{"formula": "Sc4AuGa3", "sg": "P4/mmm", "xc": "DFT (PBEsol)", "density of states within about 0.2 eV of the Fermi level [states/eV per atom]": 0.714, "shear modulus (Hill average) [GPa]": 32.58, "Young's modulus (Hill average) [GPa]": 87.42, "elastic constant C11 [GPa]": 155.3, "elastic constant C12 [GPa]": 29.83, "elastic constant C13 [GPa]": 88.13}
{"formula": "ZnWSe4", "sg": "C2/c", "xc": "rVV10", "lattice constant a [Å]": 7.905, "lattice constant b [Å]": 17.44, "lattice constant c [Å]": 5.879, "density [g/cm³]": 6.032, "mean distance to the nearest neighbour [Å]": 2.452, "β of the conventional cell [°]": 129.8}